{"compound": "ordered Zr0.5Hf0.5O2", "space_group": "Pmmn", "method": "LDA", "volume [Å³/atom]": 11}
{"compound": "chalcopyrite CdGeAs2", "space_group": "I-42d", "system": "+0.75% biaxial strain in the (001) plane", "method": "MACE-MPA-0 (machine-learned potential)", "volume [Å³/atom]": 26}